Computed values

Within HSE06, AgSrBaSbO6 [I-4, No. 82] is found to have a theoretical energy band gap of 2.24 eV.
Within HSE03, the (11-20) surface of Ga3Al2N2As3 [R3m] (5.5 Å film) is found to have a theoretical energy band gap of 1.04 eV.
The (110) surface plane of AlPtCoIr [P4mm, No. 99] (5.9 Å film) was studied in HISS, where its theoretical energy band gap equals 0.00 eV.
Within mBEEF, the (0001) surface plane of Pt6Y2Si [R-3m, No. 166] (5.8 Å film) is found to have a theoretical energy band gap of 0.00 eV.
Ga3AlGe4O14 [P1, No. 1] was studied in HSE06, where its theoretical energy band gap equals 4.93 eV.
The (001) surface plane of orthorhombic ZrCaO3 (8.3 Å film) was studied in PBEsol, where its theoretical energy band gap equals 3.71 eV.
The (110) surface plane of GaReSi [P4/nmm, No. 129] (4.5 Å film) was studied in mTASK, where its theoretical energy band gap equals 0.00 eV.
Within PBEsol, ordered CdS0.75Se0.25 [Pmmm, No. 47] is found to have a theoretical energy band gap of 0.00 eV.
The (100) surface plane of SnRhSr [P4/nmm, No. 129] (6.7 Å film) was studied in HSEsol, where its theoretical energy band gap equals 0.00 eV.
Within r²SCAN, the (100) surface plane of Ga2PdCaGe [I4mm, No. 107] (4.1 Å film) is found to have a theoretical energy band gap of 0.00 eV.
Within sX-LDA, Al2RhIr [Fm-3m, No. 225] is found to have a theoretical energy band gap of 0.00 eV.
The (0001) surface plane of hcp Ba [P6_3/mmc, No. 194] (14.2 Å film) was studied in PBEsol, where its theoretical energy band gap equals 0.00 eV. In the lab, bulk Ba (phase not stated) shows a band gap of 0 eV (metallic, no gap).